DFT results

K3RhCl6 (space group P21/c) by r2SCAN → formation energy per atom -1.7 eV/atom